Calculated properties

Task: estimate the DFT-r2SCAN result for PbSO4 (plumbous sulfate) (space group Pnma).
Answer: occupation n_2p per O atom 4.9 and oxygen 2p band centre (filled states only, valence band top at zero) -2.84 eV